With optB86b-vdW, we obtain for a bilayer of WSSe (Se-W-S from the bottom) on MoSSe (Se-Mo-S from the bottom) in AbA CbC stacking (site order bottom to top, uppercase = anion, coherently strained layers) (remark: not checked against measurements; sensitive to the choice of valence shells) an energy relative to AbA BaB stacking of 20.12 meV per unit cell and an interlayer spacing between the facing atomic planes of 3.197 Å.